First-principles data

According to r2SCAN+rVV10, the band of the rock of AsH2 bonded to Ge (mixed with the wag of AsH2 bonded to Ge; one mode per cell) at the reacting site after the step AsH3(g) → AsH2* + H* (at two bonded surface atoms (bare Ge and bare Ge)) on H/Si(110) (H-capped everywhere but the reacting site) (1.3 nm² surface cell) (remark: the product may have lower forms) has a harm. freq. of 621 cm^-1 and a harmonic wavenumber with deuterium substituted for hydrogen of 444 cm^-1.
According to PBEsol at r2SCAN's lattice, the O self-interstitial (O(i)) in o-HfO2 (Pca21, no. 29) (charge 0, at a 3-fold site of O, C1 symmetry, local vibrational mode: the only one, mainly a stretch of O-O) (remark: its lab check passed, but had no case like this) has a harm. freq. of 914 cm^-1.
According to PBEsol, the band of the bend of OH bonded to Si (mixed with the Si-O stretch of OH bonded to Si; motion of the slab's own bonds; 2 modes per cell) at the reacting site before the step O-H* + Mo(NMe2)4 → O-Mo(NMe2)3* + HNMe2 on α-cristobalite SiO2(101) surface with 4.9 single silanol groups per nm² (1.6 nm² surface cell) (remark: such values missed their lab check in r2SCAN+rVV10) has an intensity-weighted average harmonic wavenumber of 991 cm^-1.
At the r2SCAN+rVV10 level, the band of the rock of CH3 bonded to O (4 modes per cell) at the reacting site after the step N-H* + Si(nPr)(OMe)3 → N-Si(nPr)(OMe)2* + MeOH on (0001) face of beta-Si3N4 carrying 6.0 NH2 sites and 6.0 NH sites per nm² (1.5 nm² surface cell) (remark: such values missed their lab check in r2SCAN+rVV10; the product may have lower forms) shows an intensity-weighted average harmonic wavenumber of 1199 cm^-1 and a harmonic wavenumber with deuterium substituted for hydrogen of 932 cm^-1.
At the r2SCAN+rVV10 level, the band of the in-plane vibration of H bonded to three Mo (the highest in wavenumber of 3 such; one mode per cell) at the reacting site before the step SiH2* → SiH* + H* (earlier: SiH4 dissociates at its bond to H, then the fragment gives H to the face) on bare (110)-oriented Mo (1.1 nm² surface cell) (remark: such values missed their lab check in r2SCAN+rVV10) shows a harm. freq. of 919 cm^-1 and a harmonic wavenumber with deuterium substituted for hydrogen of 652 cm^-1.
According to r2SCAN, the As-C pair (As(C)–C(i)) in C (Fd-3m, no. 227) (charge -1, Cs symmetry, local vibrational mode: the 3rd highest of 5 found about its light atoms, mostly of atoms other than the defect's C) (remark: the defect has a further local mode, which wasn't calculated) has a harm. freq. of 1459 cm^-1 and a harmonic frequency with one ¹²C atom 1.33 Å from the defect's C replaced by ¹³C of 1448 cm^-1.
According to PBEsol at r2SCAN's lattice, a N-for-S substitution (N(S)) in zinc blende ZnS (charge -1, Td symmetry, local vibrational mode: the 2nd highest of 2, mostly of atoms other than the defect's N, in a phonon gap) (remark: its lab check passed, but had no case like this) has a vibrational wavenumber in the harmonic approximation using a cell with 64 sites and a single k point of 234 cm^-1.
At the r2SCAN+rVV10 level, a gain peak (mostly the rock of CH3 bonded to N; the highest in wavenumber of 4 such) in the infrared difference spectrum (after less before, reacting groups only, field normal to the surface, 20 cm-1 line width) of the step SiMe2(NMe2)2 → SiMe2(NMe2)* + NMe2* on adsorbate-free α-Al2O3(0001) (1.4 nm² surface cell) (remark: such values missed their lab check in r2SCAN+rVV10; other bonds also changed, which the equation doesn't show; the product may have lower forms) shows a harm. freq. of 1283 cm^-1.
At the PBEsol at r2SCAN's lattice level, the Si-Y pair (Si(La)–Y(La)) in hexagonal La2O3 (charge +1, C1 but nearly Cs symmetry, local vibrational mode: the highest of 4, mainly a stretch of O-Si) (remark: its lab check passed, but had no case like this) shows a harm. freq. of 849 cm^-1.
At the r2SCAN level, the B-N pair (B(Ga)–N(i)) in alpha-GaN (charge -1, Cs symmetry, local vibrational mode: the 3rd highest of 10, shared by the defect's N and B) shows a harm. freq. of 823 cm^-1, a harmonic vibrational frequency with the defect's ¹¹B replaced by ¹⁰B of 835 cm^-1 and a harmonic vibrational frequency with the defect's ¹⁴N replaced by ¹⁵N of 817 cm^-1.
According to PBEsol at r2SCAN's lattice, interstitial B in BN (F-43m) (charge +1, D2d symmetry, local vibrational mode: the 2nd highest of 2, degenerate) has a harm. freq. of 1394 cm^-1.